Calculated properties

Q: What does PBE give for 4H-carborundum in P63mc (-1.2% biaxial strain parallel to (0001))?
A: The electron effective mass is 0.35 electron masses.
When unstrained SiC (4H, P63mc) is measured, the electron mass is 0.4 m_e (per valley with 3 valleys, used for Richardson constant on (0001)).